Simulation summary

## cubic NbN (100)/cubic BaS (100)
r2SCAN+rVV10 results
minimum atom–atom distance between film and substrate: 2.90 Å
potential step due to the interface dipole: 0.910 eV

## fcc Cu (111)/tetragonal BAsO4 (100)
r2SCAN+rVV10 results
minimum atom–atom distance between film and substrate: 1.87 Å
potential step due to the interface dipole: -1.14 eV

## hexagonal Cd (10-10)/orthorhombic In4Se3 (010)
r2SCAN+rVV10 results
minimum atom–atom distance between film and substrate: 2.73 Å
potential step due to the interface dipole: -0.128 eV

## Pm-3m NbRh3(100) on P-3m1 ZrSe2(0001)
r2SCAN+rVV10 results
minimum atom–atom distance between film and substrate: 2.39 Å
potential step due to the interface dipole: -0.352 eV